Simulation summary

Within r2SCAN, the (111) Li$_{10}$Au$_3$Zn$_4$GaAl$_2$As$_{10}$ surface (C2, No. 5) is found to have a surface energy per unit area of 0.53 J/m2.